We ran PBEsol+D3(BJ) on neutral interstitial calcium in BrCa2H3 (P-3m1, no. 164) (54-atom cell, chemical potentials of the pure elements) (remark: doubtful: it includes the strain energy of another functional's geometry) and found that its formation energy E_f is 3.7 eV. We ran r²SCAN on a neutral Ba vacancy in Ba2Au3Sn4Bi (P-4m2) (30-atom cell, from the pure elements) and found that its formation energy E_f is 2.4 eV. We ran LDA on a neutral O vacancy in Rb3OI (P63/mmc) (30-atom cell, from the pure elements) (remark: doubtful: it includes the strain energy of another functional's geometry) and found that its formation energy E_f is 3.9 eV. When neutral gold on the gallium site (4-fold site) in AuCaGa2Zn (Imm2, no. 44) (25-atom cell, chemical potentials of the pure elements) is calculated with SevenNet-l3i5 (machine-learned potential), the formation energy E_f is -0.1 eV. We ran r2SCAN+D3(BJ) on the neutral oxygen interstitial in AsP (P3m1, no. 156) (As-rich limit, 36-atom supercell) and found that its formation energy E_f is -0.2 eV. We ran HSE on a neutral sulfur vacancy (site 5 of 5) in Pb5S5Se2Sn2 (Cm, no. 8) (42-atom cell, chemical potentials of the pure elements) and found that its formation energy E_f is 2.0 eV. We ran rVV10 on a neutral selenium vacancy (site 5 of 9) in Hf4SSe9Ta (P1, no. 1) (30-atom cell, chemical potentials of the pure elements) and found that its formation energy E_f is 3.0 eV. We ran TPSS on a neutral Cd vacancy in PdCd (P4/mmm) (32-atom cell, Pd-rich) (remark: doubtful: it includes the strain energy of another functional's geometry) and found that its formation energy E_f is 1.3 eV. We ran r2SCAN+SOC on a neutral Ta-on-Pd antisite (site 4 of 4) in TaPd9Sb2 (P4/mmm) (24-atom cell, from the pure elements) (remark: doubtful: it includes the strain energy of another functional's geometry) and found that its formation energy E_f is 0.8 eV. When a neutral nickel vacancy in Fe7Ni (I4/mmm, no. 139) (Fe-rich limit, 32-atom supercell) is calculated with GGA-PBEsol, the formation energy E_f is 2.3 eV. When a neutral Pt-on-Ni antisite (next to 1 Ge and 5 Si) in PtNi5GeSi5 (Pm) (24-atom cell, from the pure elements) is calculated with r²SCAN, the formation energy E_f is -0.2 eV. We ran TM on a neutral gallium vacancy (site 3 of 5) in Al2Ga5InP8 (Pm, no. 6) (32-atom cell, chemical potentials of the pure elements) (remark: doubtful: it includes the strain energy of another functional's geometry) and found that its formation energy E_f is 4.2 eV. When a neutral tantalum vacancy (site 2 of 7) in Ta13W3 (Amm2, no. 38) (Ta-rich limit, 32-atom supercell) is calculated with r2SCAN+D3(BJ)-ATM (remark: doubtful: it includes the strain energy of another functional's geometry), the formation energy E_f is 3.4 eV. When a neutral V vacancy in Nb4VN5 (P-6m2) (40-atom cell, from the pure elements) is calculated with r2SCAN+rVV10, the formation energy E_f is 4.2 eV. When a neutral germanium vacancy (site 2 of 2) in Ge2Si5Sn (Pmm2, no. 25) (32-atom cell, chemical potentials of the pure elements) is calculated with AM05 (remark: doubtful: it includes the strain energy of another functional's geometry), the formation energy E_f is 2.7 eV. When the neutral hydrogen interstitial in As2LaRhRu (I-4m2, no. 119) (25-atom cell, chemical potentials of the pure elements) is calculated with HSE (remark: doubtful: it includes the strain energy of another functional's geometry), the formation energy E_f is 0.4 eV. When a neutral I vacancy (2-fold site) in a sheet of YI3 (32-atom cell, I-rich) is calculated with GGA-PBEsol, the formation energy E_f is 3.1 eV. We ran LDA on a neutral hafnium vacancy (next to 12 Al, 1 Hf and 3 Sc) in Al8Hf3Sc (P3m1, no. 156) (36-atom cell, chemical potentials of the pure elements) (remark: doubtful: it includes the strain energy of another functional's geometry) and found that its formation energy E_f is 2.4 eV. When a neutral boron vacancy in AsB2P (P-4m2, no. 115) (32-atom cell, chemical potentials of the pure elements) is calculated with PBEsol+D3 (remark: doubtful: it includes the strain energy of another functional's geometry), the formation energy E_f is 3.2 eV. We ran r²SCAN on a neutral tungsten vacancy in CuTi2W (P4/mmm, no. 123) (32-atom cell, chemical potentials of the pure elements) and found that its formation energy E_f is 2.0 eV. When neutral gold on the sodium site in Au3NaTe4Zr (P-43m, no. 215) (36-atom cell, chemical potentials of the pure elements) is calculated with AM05 (remark: doubtful: it includes the strain energy of another functional's geometry), the formation energy E_f is 2.0 eV. We ran MACE-MPA-0+D3(BJ) (machine-learned potential) on neutral indium on the phosphorus site (site 3 of 4) in As3GaIn6P4 (P1, no. 1) (28-atom cell, chemical potentials of the pure elements) and found that its formation energy E_f is 1.7 eV. We ran LDA on a neutral tin vacancy in Ge3Si2Sn (Cc, no. 9) (36-atom cell, chemical potentials of the pure elements) (remark: doubtful: it includes the strain energy of another functional's geometry) and found that its formation energy E_f is 2.9 eV. We ran GGA-PBEsol on a neutral Mg vacancy (site 3 of 3) in SrMg6Sn2 (P4/mmm) (36-atom cell, from the pure elements) and found that its formation energy E_f is 0.8 eV.